[GGA-PBEsol] tetragonal Cs2MnCl4 in I4/mmm, tetragonal (remark: not the ground state): C33 = 37.60 GPa, C44 = 4.83 GPa, maximum local spin moment = 4.451 Bohr magnetons, ν_VRH = 0.314, polycrystalline longitudinal sound velocity = 3.023 km s⁻¹, aggregate shear-wave velocity VS = 1.574 km s⁻¹; vs measured: ordered moment 4.9 μB (α (low-temperature, K2NiF4 type), for Mn, 4.2 K, neutron diffraction)
[LAK] tetragonal TaAg8 in I4/mmm, tetragonal: density of states N(E) averaged over approximately EF ± 0.2 eV = 0.384 states/eV per atom